{"formula": "TiV2NbO8", "sg": "C222, orthorhombic", "xc": "HSE06", "calculated energy band gap [eV]": 0.00}
{"formula": "Mg2AgGaTe3Se", "sg": "P1, triclinic", "xc": "PBEsol", "calculated energy band gap [eV]": 0.96}